With GGA-PBEsol, we obtain for CeP₅ (P2₁/m) a heat of formation of -0.56 eV/atom.

With r²SCAN, we obtain for MgY₃Rh₃Zn₂ (Amm2) a heat of formation of -0.73 eV/atom.

Calculations on Mo₃Cd (Pm-3n) with GGA-PBEsol yield a heat of formation of 0.32 eV/atom.

With r2SCAN-L, we obtain for MnFe₂PdCo₂ (P4mm) (remark: doubtful: it includes the strain energy of another functional's geometry) a heat of formation of -0.11 eV/atom.

With HSE, we obtain for SrAgCl₆ (R-3m) (remark: doubtful: it includes the strain energy of another functional's geometry) a heat of formation of -0.89 eV/atom.

With r²SCAN, we obtain for FeRhAu (P4/nmm) (remark: doubtful: it relaxed to a cell whose proportions differ from the given one's by over 8%) a heat of formation of -0.02 eV/atom.

With RPA@r2SCAN, we obtain for wurtzite InSb (P6₃mc) a heat of formation of -0.16 eV/atom. In the lab, InSb (cubic, F-43m) shows a formation enthalpy of -30.5 kJ/mol (298 K).

With GGA-PBEsol, we obtain for ScHfNi₄Si₂ (Amm2) a heat of formation of -0.79 eV/atom.